r²SCAN+SOC predicts that AlSn3Cu2 (Fmm2) has a formation enthalpy of 0.15 eV atom⁻¹.
DFT (LDA) gives CdSc₂InN (P4/mmm) a formation enthalpy of -0.89 eV atom⁻¹.
hybrid DFT (HSE06) gives TlInPd₂F₆ (Fm3̄m) a formation enthalpy of -1.34 eV atom⁻¹.
DFT-PBEsol gives LaAlF6 (R-3) a formation enthalpy of -3.81 eV atom⁻¹.
rSCAN gives Ti₅Zn (P4/mmm) (remark: doubtful: it includes the strain energy of another functional's geometry) a formation enthalpy of -0.05 eV atom⁻¹.
DFT-PBEsol predicts that CaCoGeSi2 (I4mm) has a formation enthalpy of -0.54 eV atom⁻¹.
DFT (r2SCAN) gives MgTa₂Zr (P4mm) a formation enthalpy of 0.19 eV atom⁻¹.
r²SCAN+D3(BJ) predicts that CsRbS2 (Imm2) has a formation enthalpy of -1.17 eV atom⁻¹.
hybrid DFT (HSE06) predicts that MgGeN2 (R-3m) (remark: doubtful) has a formation enthalpy of 0.21 eV atom⁻¹.
rVV10 predicts that Ge2In2S5 (P-3m1) has a formation enthalpy of -0.52 eV atom⁻¹.
hybrid DFT (HSE06) gives VFe₄AlGe₂ (R3̄m) (remark: doubtful: it includes the strain energy of another functional's geometry) a formation enthalpy of 0.18 eV atom⁻¹.
DFT (r2SCAN) predicts that Cd2SeTe (Pmn21) has a formation enthalpy of -0.65 eV atom⁻¹.
PET-MAD-S 1.6 (machine-learned potential) predicts that PtAg₅ (P4/mmm) has a formation enthalpy of 0.00 eV atom⁻¹.
SevenNet-l3i5 (machine-learned potential) gives ZnAgCu (P3m1) a formation enthalpy of 0.00 eV atom⁻¹.
RPA@r²SCAN predicts that Na₃IF₂ (P3̄m1) has a formation enthalpy of -2.34 eV atom⁻¹.
DFT-PBEsol predicts that Cd₃Pb₂STe₄ (R3m) has a formation enthalpy of -0.26 eV atom⁻¹.
r²SCAN-L gives Cd5ZnSe4Te2 (P3m1) a formation enthalpy of -0.63 eV atom⁻¹.
DFT-PBEsol gives GaAl₂N₃ (Cmc2₁) a formation enthalpy of -1.22 eV atom⁻¹.
PET-OMat-S (machine-learned potential) predicts that AlTlBiAsTe₄ (P2/m) has a formation enthalpy of -0.07 eV atom⁻¹.
revTPSS gives Hg₄SSe₂Te (P4/mmm) a formation enthalpy of -0.03 eV atom⁻¹.
DFT-PBEsol gives Ba3InO (Pm-3m) a formation enthalpy of -1.28 eV atom⁻¹.
hybrid DFT (HSE06) gives AgCuGa₂SeSTe₂ (P1) a formation enthalpy of -0.49 eV atom⁻¹.
PET-OMAD-S (machine-learned potential) gives Ti₄N (Pm3̄m) a formation enthalpy of -0.84 eV atom⁻¹.
vdW-DF gives ordered Ta₀.₅Nb₀.₅W₂ (Cmm2) (remark: doubtful: it includes the strain energy of another functional's geometry) a formation enthalpy of -0.01 eV atom⁻¹.
DFT (r2SCAN) predicts that ordered Ta₀.₄Nb₀.₆N (P6̄m2) has a formation enthalpy of -1.34 eV atom⁻¹.
rMS-RPBEl predicts that LuNi₄Sn (F4̄3m) has a formation enthalpy of -0.41 eV atom⁻¹.
DFT (r2SCAN) gives MgIn₂ZnF₆ (Fm3̄m) a formation enthalpy of -2.59 eV atom⁻¹.
hybrid DFT (HSE06) predicts that MoRu2Ni (P4/mmm) has a formation enthalpy of 0.02 eV atom⁻¹.
MS2 gives chalcopyrite LiInS2 (I-42d) (remark: doubtful: it includes the strain energy of another functional's geometry) a formation enthalpy of -1.05 eV atom⁻¹.
DFT (LDA) predicts that Sb₄Se₃ (Pnma) has a formation enthalpy of -0.05 eV atom⁻¹.
hybrid DFT (HSE06) predicts that Au2ZnGeTe4 (I-4) (remark: doubtful: it includes the strain energy of another functional's geometry) has a formation enthalpy of -0.21 eV atom⁻¹.
optB88-vdW predicts that Mg₄IrRhSn₂ (P6̄m2) (remark: doubtful: it includes the strain energy of another functional's geometry) has a formation enthalpy of -0.33 eV atom⁻¹.